Simulation summary

optB88-vdW//rev-vdW-DF2 predicts that Al(CH$_2$CHCH$_2$)Cl$_2$/NiAl(100) (Al-terminated) (remark: the same calculation in rev-vdW-DF2 missed its lab check on binding energies) has a harmonic free energy of adsorption at 10 Pa (200 °C) of -1.82 eV, a harmonic free energy of adsorption at 10 Pa (300 °C) of -1.50 eV and a harmonic free energy of adsorption at 10 Pa (400 °C) of -1.19 eV.